Calculated properties

Zr₅BBi₃ (P6₃/mcm, No. 193) / DFT-r2SCAN / reflectance (450 nm) 47 % / reflectance (550 nm) 54 % / reflectance (633 nm) 52 % / reflectance (650 nm) 52 %
CeCoPH (P4/nmm) / DFT-r2SCAN / nearest neighbours (Co–P) 2.24 Å / nearest neighbours (Ce–H) 2.40 Å
Au5Zn (P4/mmm) / DFT-r2SCAN / electrons per atom (filled shells, Au 5d) 9.8 / band centre from the Fermi level (filled shells, Au 5d) -4.48 eV / electrons per atom (filled shells, Zn 3d) 10 / band centre from the Fermi level (filled shells, Zn 3d) -7.93 eV
Ca3Au4Ge4 (Immm) / DFT-r2SCAN / permittivity at 633 nm (ε1) -0.27 / permittivity at 633 nm (ε2) 9.0